DFT results

At the DFT (PBEsol) level, ordered AlAs0.5P0.5 in C222 shows a calculated bandgap of 1.29 eV.

At the WC level, Pd4Ni in C2/m shows a density of states within about 0.4 eV of the Fermi energy of 1.552 states/eV per atom, a spin polarisation in the vicinity of the Fermi level of -29.50 % and a largest local magnetic moment (spin contribution) of 0.895 Bohr magnetons.